DFT results

compound; symmetry; case; method; r2SCAN rms vibrational amplitude of Zn per Cartesian direction at 298 K [Å]
NdZnSbO; P4/nmm; element: Zn; r2SCAN, harmonic; 0.126
MgZnS2; Pmn21; -; r2SCAN+rVV10, harmonic; 0.108
Sc3Ag4Zn2; Cccm, orthorhombic; -; r2SCAN+rVV10, harmonic; 0.120